ZrCl4 adsorbed on a full inhibitor layer of (dimethylamino)trimethylsilane (bound by SiMe3(NMe2) + H* → SiC3H9* + C2H7N; 2.5 per nm²), less one molecule per cell, on non-crystalline HfO2 with 6.7 surface OH groups per square nanometer (supercell area of 1.19 nm²) was studied in transition-state theory on r²SCAN+rVV10 (remark: not checked against measurements; one patch of a glass that a learned potential made; with estimated vibrations), where its k_B T² d ln k_des/dT for molecular desorption at 250 °C equals 2.23 eV, its log10 of the prefactor of molecular desorption in s⁻¹ at 250 °C equals 19.1, its log10 of the molecular desorption rate constant in s⁻¹ at 150 °C equals -7.5, its log10 of the molecular desorption rate constant in s⁻¹ at 250 °C equals -2.4 and its log10 of the molecular desorption rate constant in s⁻¹ at 350 °C equals 1.0.